DFT results

NbSSe [P-6m2, hexagonal], neutral Se vacancy defect (Vac_Se), supercell size: 24 atoms by vdW-DF-cx (remark: doubtful) → DOS within ~0.4 eV of E_F 0.564 states/eV per atom
La2SbBi [R-3m], neutral La vacancy, 28-atom cell by LDA (remark: doubtful) → DOS within ~0.4 eV of E_F 0.423 states/eV per atom
intermetallic CrW [Pm-3m, cubic] by PBE (remark: doubtful) → DOS within ~0.4 eV of E_F 0.570 states/eV per atom, isotropically averaged Drude plasma energy 5.067 eV, direction-averaged ρλ 9.173 10⁻¹⁶ Ω m², ΔE_mix vs. Im-3m Cr and Im-3m W 26.74 meV/atom
intermetallic Ir₄In₅Ga₃ [P-43m, cubic], neutral H at an interstitial site (Hᵢ), supercell size: 48 atoms by r2SCAN → DOS within ~0.4 eV of E_F 0.443 states/eV per atom